1. EuSrTi2O6 (space group I-42m), +0.75% biaxial strain in the (001) plane: DFT (PBEsol) strain normal to the (001) plane -0.515 %
2. Ru$_{4}$RhHf$_{5}$ (space group #123), +2% biaxial strain in the (001) plane: DFT (r2SCAN) strain normal to the (001) plane -1.071 %
3. Y2Co5P2 (space group P4/mmm), +1.5% biaxial strain in the (001) plane: DFT (PBEsol) strain normal to the (001) plane -1.347 %
4. Fe$_{2}$Ni$_{5}$Mn (space group #139), -2% biaxial strain in the (001) plane: DFT (PBEsol) strain normal to the (001) plane 2.041 %
5. CuNi$_{2}$Pd$_{4}$Co (space group #99), -1% biaxial strain in the (001) plane: DFT (PBEsol) strain normal to the (001) plane 1.358 %
6. Li$_{2}$Au$_{2}$La (space group #139), +0.8% biaxial strain in the (001) plane: DFT (r2SCAN) strain normal to the (001) plane -0.770 %
7. NpAsS (space group P4/nmm), +0.5% biaxial strain in the (001) plane: DFT (PBEsol) strain normal to the (001) plane -0.188 %
8. IrCr$_{5}$ (space group #123), -1.5% biaxial strain in the (001) plane: DFT (PBEsol) strain normal to the (001) plane 1.612 %
9. Al$_{4}$Co$_{5}$ (space group #139), -4.5% biaxial strain in the (001) plane: DFT (PBEsol) strain normal to the (001) plane 5.331 %
10. TlAlPo2 (space group I4/mcm), +3% biaxial strain in the (001) plane: hybrid DFT (HSE06) strain normal to the (001) plane -1.402 %
11. Ti3Mo4 (space group I4/mmm), +1.6% biaxial strain in the (001) plane: DFT (r2SCAN) strain normal to the (001) plane -1.396 %
12. NiZrGe$_{4}$ (space group #123), +2% biaxial strain in the (001) plane: DFT (r2SCAN) strain normal to the (001) plane -1.864 %